## Cl$_3$Sc (No. 176)
r²SCAN+D4 results
density: 2.33 g/cc
measured: Cl3Sc (R-3): density 2.4 g/cm³ (298 K)

## Ho2(BF4)3F3 (R3c)
HSE results
remark: 4f moments left out
magnetic moment per atom: 0.00 μ_B/atom